- V3S4 (space group P6_3/m), W substitutional on vanadium (W_V), 1 in 12: DFT (r2SCAN) substitution energy 1.27 eV
- HfTiBr6 (space group P-31m), neutral H interstitial, 24-atom cell: r²SCAN+D3(BJ) spin polarisation near the Fermi level 35.14 %, net spin moment of the cell 2.903 μB, largest spin moment on one atom 1.414 μB
- Rb2NaHgF6 (space group I4/m): vdW-DF3-opt2 density of states within about 0.2 eV of the Fermi level 0.794 states/eV per atom
- ordered Hf0.4Zr0.6Se1.4Te0.6 (space group Cm): r²SCAN+D3(BJ) energy of formation -1.40 eV/atom
- Ni4S (space group P-42_1c): DFT (r2SCAN) energy of formation -0.13 eV/atom
- LaPd2Zn2 (space group Fmmm): hybrid DFT (HSE06) density of states within about 0.4 eV of the Fermi level 0.405 states/eV per atom
- TiRu, (110) film, about 9 Å thick: DFT (PBEsol) density of states within about 0.2 eV of the Fermi level 0.698 states/eV per atom
- TaRu2Rh (space group P4/mmm), neutral Rh-on-Ta antisite defect (RhTa), 32-atom cell, from the pure elements: r²SCAN+rVV10 defect formation energy 2.06 eV
- V2GaC MAX phase(11-20) surface, 4.4 Å film: GAM (remark: doubtful: it includes the strain energy of another functional's geometry) surface energy 2.65 J/m2
- NaScP2S6 (space group Fdd2), Zr substitutional on Sc (ZrSc), 1 in 4: hybrid DFT (HSE06) computed widest gap near the Fermi level 2.213 eV, computed gap between filled and empty levels 1.335 eV, net spin moment of the cell 1 μB, largest spin moment on one atom 0.535 μB
- Sc6Al2N (space group Fm-3m), Ga substitutional on Al (GaAl), 1 in 8: hybrid DFT (HSE06) density of states within about 0.4 eV of the Fermi level 0.690 states/eV per atom
- NbVInC (space group P-3m1), Ga substitutional on In (Ga_In), 25% Ga: DFT (LDA) density of states within about 0.4 eV of the Fermi level 0.584 states/eV per atom
- ErHCl (space group R-3m), nanosheet, 2 layers: rVV10 density of states within about 0.2 eV of the Fermi level 2.435 states/eV per atom, spin polarisation near the Fermi level -93.78 %, largest spin moment on one atom 2.540 μB
- ordered ZnS0.4Se0.2Te0.4(010) surface (space group Cm), 8.1 Å film: GAM ionization energy 5.60 eV
- Sr2HfSnO6 (space group P21/c), neutral Sn-on-Sr antisite, 40-atom cell: hybrid DFT (HSE06) computed widest gap near the Fermi level 4.905 eV, computed gap between filled and empty levels 4.905 eV
- Ga2Al3P5 (space group C2), (100) surface, 8.6 Å film: PBEsol+D3(BJ) electron affinity 4.53 eV